Simulation summary

InGaZnO4 (P2/m), vacancy of Ga next to interstitial H, with its cations ordered, net spin 1 μB at charge -1 and 0 μB at charge -2
functional: r²SCAN
remark: one charge is never the lowest (negative U); this method missed its lab check
(-1/-2) defect level above the top of the valence band: 0.71 eV
(-1/-2) defect level below the bottom of the conduction band: 1.08 eV